First-principles data

PBEsol predicts that the (100) surface of Ir3Se2Te4 (space group C2/m) (9.7 Å film) has a work function of 4.74 eV. r2SCAN gives a (10-10)-oriented slab of Hf6ZnSn2 (about 13 Å thick (on the ordered crystal's own axes), with Sb for the outermost Sn) a work function of 3.94 eV. r2SCAN-L predicts that Mg6Bi2N (space group Fm-3m) (remark: doubtful) has a density of states within about 0.4 eV of the Fermi level of 0.359 states/eV per atom. PBEsol predicts that Sr2PdIn2Sn4 (space group I4/mmm) has a bulk modulus of 53 GPa. HSE06 predicts that the (010) surface of InGa2AsSb2 (space group Imm2) (12.9 Å film) has a theoretical smallest direct gap of 1.243 eV. r2SCAN-L predicts that the (110) surface of La5P4S (space group I4/mmm) (11.9 Å film) has a work function of 2.88 eV. HSE06 gives Zr substituting for Gd (3-fold site) in Gd3CI3 (space group P21/m) (1 in 12) a net spin moment of the cell of 80.07 μB and a largest spin moment on one atom of 7.150 μB. PET-OMAD-S (machine-learned potential) predicts that Pt2Pd7 (space group P-62m) has an elastic constant C44 of 28.28 GPa, a Poisson's ratio (Hill average) of 0.399, a longitudinal speed of sound in a polycrystal of 4.367 km/s, a transverse speed of sound in a polycrystal of 1.788 km/s and an elastic Debye temperature of 245.4 K. HSEsol gives a free-standing 2D crystal of Mn2SSe2 (space group R-3m) (1 layer) a theoretical band gap of 0.00 eV. r2SCAN predicts that CsRbMgMnF6 (space group Pmmm) has a shear modulus (Hill average) of 40.03 GPa, a Young's modulus (Hill average) of 101.8 GPa, a largest spin moment on one atom of 4.624 μB, an energy of mixing from Rb2MgMnF6 and Cs2MgMnF6 in the P4/mmm structure of 2.063 meV/atom, a Poisson's ratio (Hill average) of 0.271 and a longitudinal speed of sound in a polycrystal of 5.251 km/s. MS-PBEl predicts that a sheet of PbFI (space group P4/nmm) (1 layer) has an electron affinity of 4.01 eV. EAM (force field) predicts that the (0001) surface of Pd2Ag7 (space group P-31m) (20.8 Å film) has a surface energy of 0.84 J/m².